Calculated properties

Crystal  Symmetry  Theory  Spin-only magnetisation [T]
HfCo4Rh  F-43m  r²SCAN + SOC  1.09